| compound | symmetry | case | theory | remark | result |
|---|---|---|---|---|---|
| hydroxylated monoclinic HfO2(-111), with 2.3 terminal OH and 2.3 bridging OH per nm² | - | Si atom (bonded to 4 O, and to 2 O of the surface) of intact adsorbed Si(OEt)4, coverage 0.76 per nm² | r2SCAN ΔSCF on r2SCAN+rVV10 geometries | not checked against measurements | core-level Si 2p3/2 binding-energy shift (relative to Si bonded to 4 O in gaseous Si(OEt)4) -0.06 eV; initial-state part of the Si 2p3/2 shift (relative to Si bonded to 4 O in gaseous Si(OEt)4) 1.40 eV; final-state (screening) part of the Si 2p3/2 shift (relative to Si bonded to 4 O in gaseous Si(OEt)4) -1.46 eV |
| hydroxylated α-cristobalite SiO$_{2}$(101) with 4.9 single silanols per nm² | - | etch step (*CH2)2(*O)SiF + HCl(g) → (*CH2)(*O)SiClF + *CH3 (HCl breaking the Si-C back bond; CH2 in place of two of the site's O neighbours), surface area of 1.63 nm² per cell | r2SCAN+rVV10 | this method missed its lab check on barriers | barrier height measured from the adsorbed state 1.99 eV; transition-state energy relative to the separated reactants 1.48 eV; activation energy of the reverse reaction 1.53 eV |
| monoclinic HfO$_{2}$ (space group P21/c) in which strontium substitutes for 6.25% of the cations, filling one by one consecutive cation layers normal to b of the polar phase, and 3.12% of the oxygen sites are left empty to compensate | - | no external stress, supercell composition Hf$_{30}$Sr$_{2}$O$_{62}$ | HSE06 on r2SCAN+rVV10 geometries | not checked against measurements | energy relative to the polar orthorhombic Pca2_1 phase -45.1 meV per formula unit |
| amorphous In$_{2}$O$_{3}$ | - | O atom (of a hydroxyl; neighbours In at 2.27 Å (which has 6 O), In at 2.33 Å (6 O); H at 0.978 Å; 0.98 Å from the defect) at interstitial H (charge +1; as a hydroxyl; nearest metals In at 2.6 Å, In at 2.8 Å, In at 2.9 Å, In at 3.2 Å and In at 3.3 Å), smeared by 1 eV, energy axis anchored to the peak position measured for ZnO | r2SCAN with half a core hole | not checked against measurements; a learned potential made the glass | O K-edge XANES peak height (absolute cross section, peak 1 of 2) 0.96 Mb; O K-edge XAS intensity at the top of peak 2 of 2 (as a cross section) 1.41 Mb |
| Si dangling bond with two N and one O back bonds near the Si(001)/Si$_{4}$O$_{5}$N$_{2}$ interface | - | 1.9 Å into the amorphous Si4O5N2 from interface 1, total charge 0, reaction: Si• + HCl → Si-Cl + H | r2SCAN+rVV10 | one path at one site in one model; an end point may not be fully relaxed; not checked against measurements | E$_{IS}$ − E(DB⁰) − E(HCl, gas) -0.55 eV; ΔE$_{TS}$ vs. DB⁰ + HCl(g) 0.30 eV; formation energy of the final state from the neutral dangling bond and gas-phase HCl -0.22 eV; ΔE of reaction, isolated reactants to isolated products -0.08 eV |
| elementary step SiBrCl$_{3}$* + * → SiBrCl$_{2}$* + Cl* on C54-TiSi$_{2}$(111) with Si termination | - | - | harmonic transition-state theory on RPBE//rev-vdW-DF2 | - | log10 of the reverse rate constant in s⁻¹ at 300 °C, per site at unit coverages 1.9; log10 of the probability of reaction per surface impingement from the gas at 300 °C -14.1 |
| gas-phase dissociative electron attachment e⁻ + ZnEtF → ZnEt⁻ + F | - | - | CCSD(T)//ωB97X-D3(BJ) | not checked against measurements | 0 K thermochemical threshold energy 4.76 eV |
| amorphous indium gallium zinc oxide with an atomic ratio of In:Ga:Zn = 2:2:1 | - | Ga atom (bonded to 4 O; 2.51 Å from the defect) at interstitial H (charge -1; as H on metal; nearest metals Ga at 1.5 Å, Ga at 2.5 Å, In at 2.6 Å, In at 3.0 Å and In at 3.1 Å) | HSE06 on r2SCAN geometries | such values missed their lab check; a learned potential made the glass; usually not the lowest form at this charge; includes a lasting rearrangement of the glass; the sign means little, as η is near 1 | ⁷¹Ga quadrupole coupling C_Q (eQV_zz/h) 15.8 MHz |
| wurtzite GaN | P63mc | Os on Ga's site, net spin 2 μB at charge +3 and 1 μB at charge +2 | r2SCAN | this method missed its lab check | (3+/2+) charge transition level above the VBM 0.06 eV; (3+/2+) charge transition level below the CBM 2.30 eV |
| bare Mo(110) | - | reaction BuPO3H2 → C4H10O3P* + H* (by C-H scission; BuPO3H2 = butylphosphonic acid), 1.12 nm² cell | r2SCAN+rVV10 | this method missed its lab check on barriers | barrier height measured from the adsorbed state 0.75 eV; transition-state energy relative to the separated reactants -1.27 eV |
| gaseous TaF3⁺ | - | doublet, cation of: tantalum trifluoride | ωB97X-D3(BJ) | - | harm. freq. (mode 1/6, ascending) 39 cm⁻¹; harm. freq. (mode 2/6, ascending) 177 cm⁻¹; harm. freq. (mode 3/6, ascending) 178 cm⁻¹; harm. freq. (mode 4/6, ascending) 784 cm⁻¹; harm. freq. (mode 5/6, ascending) 784 cm⁻¹; harm. freq. (mode 6/6, ascending) 784 cm⁻¹ |
| (-111)-oriented surface of P21/c monoclinic Hf$_{0.5}$Zr$_{0.5}$O$_{2}$ | - | with water at a chemical potential of -1.0 eV from a free molecule's energy at 0 K, lowest termination found | r2SCAN+rVV10 | this method missed its lab check | surface energy 1.02 J/m² |
| IGZO | #160 | Sb at the Zn position | r2SCAN with HSE06 band edges | a further charge may be stable | most positive thermodynamically stable charge state 3 e; minimum stable charge q$_{min}$ 0.00 e |
| clean Si(001)-(2×1) apart from the reaction site | - | reaction GeH3* → GeH2* + H* (decomposition of an adsorbed fragment; the group's H moves to a surface Si atom that is three or more bonds from its site, and its Ge atom bonds to a surface Si atom that is two bonds from its site) at the two atoms of one dimer (Si-GeH3 and Ge-H), A = 2.36 nm² per surface cell | rev-vdW-DF2//r2SCAN+rVV10 | r2SCAN+rVV10 missed its lab check on barriers; a bare dimer is flat rather than buckled in some state; a lower path may exist; a spin crossing wasn't calculated; a structure isn't fully relaxed; other bonds change too; the saddle covers only part of the step | reaction barrier 0.82 eV |
| interstitial oxygen at the asymmetric 35.4° Σ27 grain boundary (1 -4 1)/(-11 -4 5) in face-centred cubic copper | - | MLIP stability rank 83/91 (rank 1 most stable), solute coverage 1.23 atoms/nm² | LAK + Landauer transport | the same calculation in r2SCAN missed its lab check on pure metals' clean boundaries | ΔRA relative to the clean boundary 0.13 fΩ m²; RA product 0.301 fΩ m²; average electron reflection coefficient 25.4 %; Landauer G/A 0.8423 ×10¹⁵ S/m² |
| aluminium | #225 | under (111)[1-10] shear, all other stress components relaxed | r2SCAN | not checked against measurements; approximate; only a few wavevectors were tested | ideal strength (true stress, limited by phonon instability) 4.49 GPa; engineering shear strain γ at first instability 15.2 % |
| O3 adsorbed on bare Pt(111) | - | coverage 0.94 per nm², intact | rev-vdW-DF2 | the same calculation in r2SCAN+rVV10 missed its lab check; at best metastable, as a reacted form is lower in r2SCAN+rVV10 | adsorption energy (negative if bound) -1.84 eV |
| amorphous InGaO_x (In/Ga = 3/1) | - | Ga atom (bonded to 4 O at 1.78 to 1.88 Å), quenched structure 3, no defects | r2SCAN with semicore states | such values missed their lab check; a learned potential made the glass; the sign means little, as η is near 1 | ⁷¹Ga quadrupole coupling C_Q (eQV_zz/h) 19.9 MHz |
| LiIrSn4 | I4/mcm | r2SCAN structure | r2SCAN + Boltzmann transport with a constant mean free path | this method missed its lab check; the mean Hall coefficient's sign depends on the scattering that is assumed; the bands' parts of the mean Hall coefficient nearly cancel, so unequal scattering could change even its sign; so anisotropic that a polycrystal's value can lie far from the mean | ordinary low-field Hall coefficient R$_{H}$ for B ∥ a at 295 K (negative for electrons) -9.16 ×10⁻¹⁰ m³/C; ordinary weak-field Hall coefficient at 295 K with the field along the c axis (negative for electron-like carriers) -20.4 ×10⁻¹⁰ m³/C; direction-averaged initial slope dρ_H/dB of the ordinary Hall resistivity at 295 K (negative if electron-like) -12.9 ×10⁻¹⁰ m³/C |
| PtSn$_{4}$ | #68 | DFT-r2SCAN optimised structure, c$_{0}$ < a$_{0}$ < b$_{0}$ | r2SCAN | - | ballistic conductance per unit area across the (111) plane 0.300 ×10¹⁵ S/m² |
| 2×1-reconstructed clean Ge(001) | - | reaction GeCl2(g) → GeCl2* (addition to dangling bonds; the Ge atom bridges the two sites) at the two atoms of one dimer (bare Ge and bare Ge), A = 2.56 nm² per surface cell | r2SCAN+rVV10 | not checked against measurements | reaction energy with the separated reactants as the zero of energy, to the product -1.40 eV |
| gas-phase reaction PH2(NEt2) → PH3 + EtN=CHMe | - | - | ωB97M(2)//PBE0-D3(BJ) | not checked against measurements | one-step enthalpy of the transition state relative to the reactants at 298 K 330.9 kJ mol⁻¹ |
| single Ni atom on Se-deficient freestanding monolayer 1H-WSe$_{2}$, one Se atom removed from the top surface | - | adsorbed from below | r2SCAN+rVV10 | - | Bader partial charge of nickel 0.23 e; Hirshfeld magnetic moment of Ni 0.00 Bohr magnetons; total magnetisation 0 Bohr magnetons; shortest Ni-Se distance 2.20 Å; shortest Ni-W distance 2.54 Å |
| SiCl$_{3}$CH$_{2}$CHCH$_{2}$* → SiCl$_{2}$CH$_{2}$CHCH$_{2}$* + Cl* on Co/Si-terminated CoSi(100) | - | - | RPBE//rev-vdW-DF2 | an adsorbed state has a lower form, perhaps behind a barrier; DFT didn't follow the whole path | forward barrier E$_{a}$,fwd, referenced to the adsorbed reactant 0.45 eV |